Computed values

YMoC2 in P63/mmc, on the lattice of ScMoC2
functional: DFT (PBEsol)
near-Fermi-level density of states (DOS, window half-width ≈ 0.2 eV): 0.392 states/eV per atom

SrLaIr2P2 in P-3m1
functional: DFT (PBEsol)
near-Fermi-level density of states (DOS, window half-width ≈ 0.2 eV): 0.811 states/eV per atom
arithmetic mean of the Voigt and Reuss shear moduli: 38.84 GPa
Hill Young's modulus EH: 104.7 GPa
C11: 210.2 GPa
C12: 139.0 GPa
C13: 67.75 GPa

Ti2MoGa in Fm-3m
functional: SCAN
near-Fermi-level density of states (DOS, window half-width ≈ 0.2 eV): 0.597 states/eV per atom
⟨vF⟩: 3.565 10⁵ m/s

Ta2Nb3Mn in R-3m
functional: DFT (PBEsol)
near-Fermi-level density of states (DOS, window half-width ≈ 0.2 eV): 0.550 states/eV per atom
arithmetic mean of the Voigt and Reuss shear moduli: 70.51 GPa
Hill Young's modulus EH: 189.8 GPa
C11: 292.9 GPa
C12: 141.1 GPa
C13: 172.3 GPa

V2In in I4/mmm
functional: DFT (r2SCAN)
near-Fermi-level density of states (DOS, window half-width ≈ 0.2 eV): 0.636 states/eV per atom
⟨vF⟩: 3.799 10⁵ m/s
arithmetic mean of the Voigt and Reuss shear moduli: 91.66 GPa
Hill Young's modulus EH: 227.0 GPa
C11: 248.7 GPa
C12: 114.5 GPa

BaCdTe2 in I-4m2, on the lattice of BaCuTe2
functional: DFT (r2SCAN)
near-Fermi-level density of states (DOS, window half-width ≈ 0.2 eV): 0.120 states/eV per atom

TiTaAlN in P-6m2
functional: MS-B86bl
near-Fermi-level density of states (DOS, window half-width ≈ 0.2 eV): 0.399 states/eV per atom

WCo4Al3 in I4/mmm
functional: DFT (r2SCAN)
near-Fermi-level density of states (DOS, window half-width ≈ 0.2 eV): 0.280 states/eV per atom
spin polarization around the Fermi energy: 82.56 %
largest local spin magnetic moment μ_spin: 0.913 μ_B

NiCu3Ag2 in P-3m1, +2% axial strain in the [0001] direction
functional: DFT (LDA)
near-Fermi-level density of states (DOS, window half-width ≈ 0.2 eV): 0.444 states/eV per atom
strain energy per atom: 3.062 meV atom⁻¹
uniaxial tensile stress (negative in compression): 3.614 GPa

LaZrSi in P4/nmm
functional: rev-vdW-DF2
near-Fermi-level density of states (DOS, window half-width ≈ 0.2 eV): 1.312 states/eV per atom

ZrCoPtZn in F-43m
functional: hybrid DFT (HSE06)
near-Fermi-level density of states (DOS, window half-width ≈ 0.2 eV): 0.283 states/eV per atom
spin polarization around the Fermi energy: 87.44 %
arithmetic mean of the Voigt and Reuss shear moduli: 54.88 GPa
Hill Young's modulus EH: 147.1 GPa
C11: 194.5 GPa
C12: 132.2 GPa

BaPdO3 in Pm-3m
functional: DFT (PBEsol)
near-Fermi-level density of states (DOS, window half-width ≈ 0.2 eV): 1.091 states/eV per atom
ΔE (vs. P63mc phase): 154.4 meV atom⁻¹

TiNb3B4 in Cm
functional: HISS
near-Fermi-level density of states (DOS, window half-width ≈ 0.2 eV): 0.180 states/eV per atom

Mg4IrCuSn2 in P-6m2
functional: MS-PBEl
near-Fermi-level density of states (DOS, window half-width ≈ 0.2 eV): 0.278 states/eV per atom

Mg2Zn2S3Te in Cmmm, constrained to the Mg2Cd2S3Te lattice
functional: PBEsol+D3(BJ)
near-Fermi-level density of states (DOS, window half-width ≈ 0.2 eV): 0.138 states/eV per atom

Si2Ge3C in Imm2
functional: GFN1-xTB (tight binding)
near-Fermi-level density of states (DOS, window half-width ≈ 0.2 eV): 0.028 states/eV per atom

LaPdIn2Si in Imm2
functional: optB88-vdW
near-Fermi-level density of states (DOS, window half-width ≈ 0.2 eV): 0.266 states/eV per atom

Ga3Al2N4Sb in Cm
functional: AM05
near-Fermi-level density of states (DOS, window half-width ≈ 0.2 eV): 0.158 states/eV per atom

face-centered cubic Pt, uniaxially strained by +3% along [111], zero transverse strain
functional: r2SCAN+rVV10
near-Fermi-level density of states (DOS, window half-width ≈ 0.2 eV): 1.777 states/eV per atom
⟨vF⟩: 4.204 10⁵ m/s
orientationally averaged unscreened plasma frequency: 8.761 eV
ħω_p,ab: 8.986 eV
Drude plasma energy ħω_p along the c axis: 8.293 eV
direction-averaged ρλ: 3.701 10⁻¹⁶ Ω m²
experiment: unstrained Pt (Fm-3m): plasma energy 6.6 eV (300 K, infrared Drude fit), plasma energy 5.1 eV

SrSi in R-3m, on the lattice of SrAl
functional: optB88-vdW
near-Fermi-level density of states (DOS, window half-width ≈ 0.2 eV): 0.672 states/eV per atom
⟨vF⟩: 5.043 10⁵ m/s

CsNaSn2Sb2 in P-3m1
functional: WC
near-Fermi-level density of states (DOS, window half-width ≈ 0.2 eV): 0.463 states/eV per atom

Rb2PdAgF6 in Fm-3m
functional: DFT (LDA)
remark: doubtful: a missing or small moment may come from starting with too little spin, or none
near-Fermi-level density of states (DOS, window half-width ≈ 0.2 eV): 0.369 states/eV per atom

AuPd in I41/amd
functional: hybrid DFT (HSE06)
near-Fermi-level density of states (DOS, window half-width ≈ 0.2 eV): 0.215 states/eV per atom
⟨vF⟩: 6.966 10⁵ m/s

ZrPd3Au2 in Cmmm, (001) in-plane biaxial strain of +1%
functional: LAK
near-Fermi-level density of states (DOS, window half-width ≈ 0.2 eV): 0.317 states/eV per atom